According to DD-PBE0, FrAgCu2Se2 (C2/m) ((010) plane strained biaxially by +2%) has a theoretical band gap E_g of 3.04 eV.